Computed values

At the PBE0-D3(BJ)//ωB97X-D3(BJ) level, the gas-phase reaction WCl5 + B(OH)(OSiH3)2 → W(OB(OSiH3)2)Cl4 + HCl (second reactant: a molecular model of boron's hydroxyl; surface modeled: silica) (remark: not checked against measurements; strong spin-orbit coupling is left out) shows an enthalpy barrier at 298 K with respect to the free reactants on the doublet potential energy surface of 8.8 kJ mol⁻¹.